Calculated properties

Task: estimate the PBEsol on r2SCAN geometries result for Al_Pt at the (111) CTB in platinum (Fm-3m) (remark: not checked against measurements).
Answer: ΔE_seg (site adjacent to the fault plane, nearest position, negative = segregation favored) 0.012 eV and minimum segregation energy among sites near the fault, negative if attractive -0.016 eV

Q: What does r2SCAN+rVV10 give for a single W adatom on W(110) with Ge in a quarter of its top layer (remark: this method missed its lab check on metal adatoms; the added element's arrangement is assumed)?
A: The adatom binding energy relative to the free atom (negative = bound) is -5.925 eV.

Q: What does r2SCAN+rVV10 give for the reaction AlCH3(g) + H* → AlH(CH3)* (insertion in a surface bond) at a surface Si atom at a step's edge on H-covered 4H-SiC(000-1) with bilayer steps (2.62 nm² cell)?
A: The transition-state interatomic distance of the Al–Si bond made in the reaction is 2.45 Å, the transition-state interatomic distance of the Al–H bond made in the reaction is 1.68 Å, the TS bond length of the Si–H bond that is cleaved is 1.98 Å and the lower bound on the TS imaginary frequency is 341 cm-1.

Q: What does HSE06 ΔSCF give for a C atom (bonded to 1 C at 1.64 Å and 3 Si at 1.90 to 1.93 Å; 2.6 Å from the defect's centre; 1.3 Å into the 4H-SiC from the interface at the Si face (0001) of 4H-SiC) at a regular C-C bond with added H (charge +1; 0.2 Å into the 4H-SiC from the interface at the Si face (0001) of 4H-SiC) in a stack of SiO2 on the polar faces of 4H-SiC (model 4) (remark: atoms' shifts narrowly missed their lab check; one small model of the interface; the passivant doesn't stay bonded at the defect)?
A: The C 1s CLS vs. the mean BE inside defect-free 4H-SiC is 1.06 eV.

Q: What does r2SCAN meta-GGA give for substitutional B on the P site in zinc-blende aluminum phosphide (charge -2)?
A: The on-site IFC of B (isotropic) is 15.6 eV/Å².

Q: What does transition-state theory on HSE06-D3(BJ)//r2SCAN+rVV10 give for the reaction [C2H3O2]* + Ru(C6H6)(chd) → [C2H3O2]Ru(C6H6)* + chd (Ru(C6H6)(chd) = (benzene)(1,3-cyclohexadiene)ruthenium) at a full inhibitor layer of acetic acid (bound by AcOH + NH2* → C2H3O2* + NH3; 4.3 per nm²) on a-Si3N4 with 4.3 NH2/nm² and 4.3 NH/nm² (1.16 nm² cell, gas at 10 Pa) (remark: not checked against measurements; from a constrained structure, not a true saddle; its edge-sharing tetrahedra may be unusually reactive; one patch of a glass that a learned potential made; the slab has a lower form; the true top may be higher; with estimated vibrations)?
A: The log10(r_net / s⁻¹) per site at 150 °C, competing reactions neglected is -34.6, the log10(r_net / s⁻¹) per site at 250 °C, competing reactions neglected is -28.1 and the log10(r_net / s⁻¹) per site at 350 °C, competing reactions neglected is -23.7.

Q: What does DD-PBE0 on HSE06 geometries give for substitutional C on the O site in alpha-alumina (R-3c) (charge +3, spin 1/2, about C1 symmetry, nucleus: O with 1 C at 1.43 Å and 3 Al at 1.95 to 2.07 Å, 1.43 Å from the atom with the most spin)?
A: The Fermi contact hyperfine coupling a_iso of ¹⁷O is -9.48 MHz, the anisotropic part b of the ¹⁷O hyperfine interaction (A∥ = a_iso + 2b) is -13.0 MHz, the CQ(¹⁷O) is -7.79 MHz and the net unpaired spin inside the atomic Voronoi polyhedron is 0.065 electrons.

Task: estimate the LAK on r2SCAN geometries result for a Ga atom (bonded to 4 O at 1.77 to 1.95 Å) in amorphous In-Ga-Zn oxide (In:Ga:Zn = 5:1:3) (defect-free, quenched sample 1) (remark: such values missed their lab check; a learned potential made the glass).
Answer: C_Q(⁷¹Ga) 22.5 MHz

Q: What does LAK on r2SCAN geometries give for an O atom (bonded to 1 In, 1 Ga and 2 Zn; to 1 In, 1 Ga and 1 Zn without the defect; 3.32 Å from the defect) at interstitial H (charge -1; as a hydroxyl; nearest metals Zn at 2.4 Å, Ga at 2.4 Å, Ga at 2.5 Å, Ga at 2.6 Å and In at 2.7 Å) in low-density amorphous structure of InGaZnO4 at 5.53 grams per cubic centimetre (remark: such values missed their lab check; a learned potential made the glass; metals trap two of the electrons, and in HSE06 such forms are almost never as stable as charge +1; includes a lasting rearrangement of the glass)?
A: The ¹⁷O C_Q is -2.57 MHz.

Q: What does ωB97M-V//ωB97X-D3(BJ) give for the gas-phase abstraction Si(CH3)3(N(CH3)2) + H → Si(CH3)3(N(CH2)(CH3)) + H2?
A: The ΔH of reaction at 298 K is -54.0 kJ/mol, the free enthalpy of reaction ΔrG at 100 °C and 1 bar is -63.9 kJ/mol, the free enthalpy of reaction ΔrG at 200 °C and 1 bar is -66.9 kJ/mol, the free enthalpy of reaction ΔrG at 300 °C and 1 bar is -70.0 kJ/mol and the free enthalpy of reaction ΔrG at 400 °C and 1 bar is -73.3 kJ/mol.

Task: estimate the r2SCAN+rVV10 result for the reaction HfCp(OMe)3 → Hf(C5H5)(OMe)2* + OMe* (HfCp(OMe)3 = (cyclopentadienyl)trimethoxohafnium) at a full inhibitor layer of acetic acid (bound by AcOH → C2H3O2* + ½ H2; 7.6 per nm²), less one molecule per cell, on clean (0001) facet of Ru (1.57 nm² cell) (remark: not checked against measurements; an unconfirmed saddle; the inhibitors move aside, over an unknown barrier).
Answer: TS energy relative to separated reactants 0.92 eV, activation energy Ea referenced to the adsorbed state 1.80 eV and transition-state destabilization by the inhibitor (positive if raised), inhibited minus uninhibited surface at their respective best sites 3.37 eV

Q: What does PBEsol with a finer k-mesh on r2SCAN+rVV10 geometries give for (0001)-oriented wurtzite-type GaN between Ti(0001) electrodes at zero bias (8 cation planes thick, hcp Ti strained to fit the film, single domain) (remark: the same calculation in HSE06 missed its lab check; an electrode reconstructed; an interface reacted; carriers spilled into the film in r2SCAN+rVV10, so barriers and fields reflect a pinned band edge, not the interface; in GaN, electron barriers came out too high and hole barriers too low)?
A: The conduction-band offset from the electrode Fermi level (P away from the interface) is -0.18 eV, the φBn at the interface where P points from the film into the electrode is 0.98 eV, the p-type SBH (polarization away from the interface) is 2.06 eV and the Schottky barrier for holes ΦBp (P toward the contact) is 0.90 eV.

Task: estimate the r2SCAN+rVV10 result for the reaction Hf(MeCp)2Me(OMe) → Hf(MeCp)2(OMe)* + Me* (opening one of the surface's Si-O bonds; Hf(MeCp)2Me(OMe) = methoxo(methyl)bis(methylcyclopentadienyl)hafnium) on a-SiO2 substrate with 4.1 Si-CH3 sites per square nanometre (1.45 nm² cell) (remark: not checked against measurements; may include the release of crowding strain; one patch of a glass that a learned potential made; the slab may have a lower form).
Answer: reaction energy from the separated reactants to the adsorbed products, with the surface annealed -0.95 eV

Task: estimate the LAK on r2SCAN geometries result for an O atom (bonded to 3 In; 3.49 Å from the defect) at interstitial H (charge +1; as a hydroxyl; nearest metals Ga at 2.3 Å, Zn at 2.5 Å, In at 2.7 Å, Ga at 2.7 Å and Zn at 2.8 Å) in amorphous multicomponent oxide with In, Ga and Zn cations in a mole ratio of 2:1:1 (remark: such values missed their lab check; a learned potential made the glass).
Answer: ¹⁷O C_Q 4.46 MHz

Q: What does optB88-vdW//rev-vdW-DF2 give for Ir(CH3C(O)CC(CH3)O)(CO)2 adsorbed on Ir(111) (remark: the same calculation in rev-vdW-DF2 missed its lab check)?
A: The formation energy relative to Ir(s), CH4(g), H2O(g) and H2(g) is 6.76 eV.

Task: estimate the scalar-relativistic ωB97M-V result for an isolated pair of neutral Be and Xe atoms (lowest electronic state found, classical scattering by the repulsive part of the potential, by centre-of-mass energy) (remark: not checked against measurements).
Answer: cross section for momentum transfer at an energy of 100 eV 2.92 Å², cross section for momentum transfer at an energy of 300 eV 1.49 Å², cross section for momentum transfer at an energy of 1000 eV 0.640 Å² and cross section for momentum transfer at an energy of 3000 eV 0.259 Å²